DFT results

crystal, space group, system, functional, remark, defect formation energy [eV]
Sr2Au4Al3Ge, P-4m2, "neutral Al vacancy (4-fold site), 40-atom cell, from the pure elements", r2SCAN+SOC, doubtful: it includes the strain energy of another functional's geometry, 0.6